Computed values

Task: estimate the PET-OMat-S (machine-learned potential) result for a neutral Zr antisite on the Y site (Zr_Y) (site 1 of 3) in YHfZr2 (P3m1, #156) (48-atom supercell, elemental reference states).
Answer: defect formation energy -0.23 eV

Q: What does DFT (PBE) give for a Zn-for-Ga substitution (Zn_Ga) in a sheet of GaSe (sublattice concentration 1/18)?
A: The lattice constant a is 3.840 Å, the height between the outermost atoms is 4.854 Å, the mean distance from the doped site to its 4 nearest neighbours is 2.478 Å and the change in area per atom is 0.888 %.

Task: estimate the PET-MAD-S 1.6 (machine-learned potential) result for Ga4B2Sb3P3 (P1, #1).
Answer: longitudinal speed of sound in a polycrystal 5.388 km/s, transverse speed of sound in a polycrystal 3.238 km/s and elastic Debye temperature 390.6 K

Task: estimate the MACE-MPA-0 (machine-learned potential) result for ZrSnGeSiO8 (Imm2) (remark: doubtful: the cell and its end members may not have kept one structure).
Answer: energy of mixing from Sn2GeSiO8 and Zr2GeSiO8 in the Imm2 structure 15.56 meV/atom

Task: estimate the DFT (PBE) result for WVGe4 (F222, #22).
Answer: net moment 0.10 μB per atom

Q: What does DFT (PBEsol) give for a (001) film of WSi2 (about 12 Å thick, with Ge for the outermost Si)?
A: The work function is 4.50 eV.

Task: estimate the PBE+D3(BJ) result for the (010) ordered InP0.6As0.4 surface (Cm, #8) (8.6 Å thick film).
Answer: ionization potential 4.99 eV

Task: estimate the HSE06 hybrid DFT result for a free-standing 2D crystal of CdCl2.
Answer: electron affinity 3.73 eV

Q: What does DFT (PBE) give for NbCrN (P4/nmm) (under -1.2% of biaxial strain in the (001) plane)?
A: The density of states within about 0.4 eV of the Fermi level is 0.372 states/eV per atom.

Q: What does DFT (PBEsol) give for B substituting for C in Si3CGe2 (I-4m2) (1 in 5)?
A: The density of states within about 0.4 eV of the Fermi level is 0.160 states/eV per atom.

Q: What does r²SCAN+D3(BJ) give for a free-standing 2D crystal of PbF4 (I4/mmm, #139) (2 monolayers)?
A: The ionization potential is 11.21 eV.

Q: What does revTPSS give for a free-standing 2D crystal of SnBiSbS4?
A: The theoretical widest gap near the Fermi level is 0.626 eV and the theoretical gap between filled and empty levels is 0.626 eV.

Task: estimate the DFT (PBE) result for the (010) surface of GeSiO4 (P21/c) (8.7 Å film).
Answer: surface energy 0.84 J/m²

Task: estimate the r²SCAN+D3(BJ)-ATM result for LaYAl2O6 (P4/mmm).
Answer: volume 10.4 Å³ per atom

Q: What does r²SCAN0 give for wurtzite AlP?
A: The theoretical widest gap near the Fermi level is 3.722 eV and the theoretical gap between filled and empty levels is 3.722 eV.
In experiments on AlP (phase not stated), the band gap is 2.45 eV (approximate).

Q: What does DFT (PBEsol) give for a neutral vacant In site (Va_In) (site 3 of 3) in In5Ga2P7 (Cm, #8) (28-atom supercell, elemental reference states)?
A: The defect formation energy is 3.85 eV.

Task: estimate the DFT (PBEsol) result for a neutral vacant O site (Va_O) (site 2 of 4) in ordered Hf0.5Ti0.5O2 (C2/m, #12) (36-atom supercell, elemental reference states).
Answer: defect formation energy 6.05 eV

Task: estimate the r2SCAN meta-GGA result for alpha-Ti3C2Si.
Answer: density of states within about 0.4 eV of the Fermi level 0.303 states/eV per atom

Q: What does r2SCAN meta-GGA give for K2NaSb (P63mc)?
A: The mean electron mass is 0.14 electron masses.

Task: estimate the DFT (PBEsol) result for a free-standing 2D crystal of ordered In0.5Ga0.5S (R3m, #160) (2 monolayers) (remark: doubtful).
Answer: electron affinity 4.90 eV

Q: What does r2SCAN meta-GGA give for N substituting for C in a sheet of YCI (25% N) (remark: doubtful)?
A: The work function is 4.19 eV.

Q: What does DFT (PBE) give for the (100) WMoGe2Si2 surface (C2/m, #12) (8.1 Å thick film)?
A: The surface energy is 1.80 J/m².

Q: What does r2SCAN meta-GGA give for the (100) AuPS4 surface (I-4, #82) (9.8 Å thick film) (remark: doubtful: it includes the strain energy of another functional's geometry)?
A: The surface energy is -0.23 J/m².

Q: What does DFT-LDA give for a free-standing 2D crystal of WRe2S3Se3 (remark: doubtful)?
A: The electron affinity is 4.47 eV.

Task: estimate the vdW-DF-cx result for a neutral Ga antisite on the Sc site (Ga_Sc) in ScGaAl2P4 (P4/mmm, #123) (+3% biaxial strain in the (001) plane, 32-atom supercell).
Answer: density of states within about 0.4 eV of the Fermi level 0.313 states/eV per atom

Q: What does r2SCAN meta-GGA give for the (100) surface of CaSb2 (Cmcm) (11.4 Å film)?
A: The density of states within about 0.2 eV of the Fermi level is 0.451 states/eV per atom.

Q: What does DFT (PBEsol) give for a neutral As-on-Zn antisite in RbZn4As3 (P4/mmm) (32-atom cell, from the pure elements)?
A: The defect formation energy is 1.64 eV.

Q: What does PBE+D3(BJ) give for the (010) Si5C3 surface (Cm, #8) (8.0 Å thick film) (remark: doubtful: the cells may differ in a second way, such as a distortion that only some of them made, so their differences needn't come from the stated change)?
A: The density of states within about 0.2 eV of the Fermi level is 0.086 states/eV per atom.

Task: estimate the BLYP result for a Mg-for-Sr substitution (Mg_Sr) in cubic SrTiO3 (Pm-3m, #221) (sublattice concentration 1/8) (remark: doubtful: it includes the strain energy of another functional's geometry).
Answer: substitution energy 3.11 eV

Q: What does DFT-LDA give for diamond cubic Si?
A: The longitudinal speed of sound in a polycrystal is 8.654 km/s, the transverse speed of sound in a polycrystal is 5.130 km/s and the elastic Debye temperature is 623.8 K.
In the lab, Si (Fd-3m) shows a longitudinal speed of sound of 9101 m/s, a transverse speed of sound of 5.32 km/s (298 K, quasi-isotropic) and a Debye temperature of 645 K (diamond, 300 K).

Task: estimate the r²SCAN+rVV10 result for Cl substituting for S in PbS (P63mc) (1 in 18).
Answer: theoretical widest gap near the Fermi level 0.427 eV and theoretical gap between filled and empty levels 0.000 eV
When undoped PbS (cubic, Fm-3m) is measured, the band gap is 0.41 eV (298 K).

Task: estimate the DFT (PBEsol) result for In4N3Br2Cl (Cm, #8).
Answer: density 5.342 g/cm³, mean distance to the nearest neighbour 2.246 Å, lattice constant a 14.48 Å, lattice constant b 3.798 Å, lattice constant c 8.122 Å and β of the conventional cell 104.2 °